DFT results

We ran PBE on the Zr₂O₂STe(1 0 0) surface in P2₁ (17.4 Å thick) and found that its conduction band minimum below the vacuum level is 4.2 eV.